Crystal  Symmetry  System  Functional  Remark  Result
monoclinic HfO2  P21/c  Mg on Hf's site next to Nb on Hf's site, charge 0, spin 1/2, about C1 symmetry, nucleus: Hf with 7 O at 2.06 to 2.23 Å, 2.23 Å from the atom with the most spin  DD-PBE0 on HSE06 geometries  this charge is never the stable one  net spin on the atom (in its Voronoi cell) -0.012 electrons
4H-SiC  P63mc, hexagonal  ruthenium interstitial (Ru_i), 4H polytype, charge -1, spin 1/2, about C1 symmetry, nucleus: Si with 4 C at 1.86 to 2.00 Å and 1 Ru at 2.29 Å, 2.29 Å from the atom with the most spin  DFT-HSE06  -  net spin on the atom (in its Voronoi cell) 0.004 electrons; net s spin on the atom (in its PAW sphere) -0.002 electrons; net p spin on the atom (in its PAW sphere) -0.005 electrons; net d spin on the atom (in its PAW sphere) 0.004 electrons
Si  -  silicon–bismuth defect pair (Si_i–Bi_Si), charge 0, spin 1/2, about Cs symmetry, nucleus: Si with 4 Si at 2.33 to 2.41 Å, 3.22 Å from the atom with the most spin, mean of 2 alike  DFT-HSE06  -  net spin on the atom (in its Voronoi cell) 0.019 electrons; net s spin on the atom (in its PAW sphere) 0.002 electrons; net d spin on the atom (in its PAW sphere) 0.003 electrons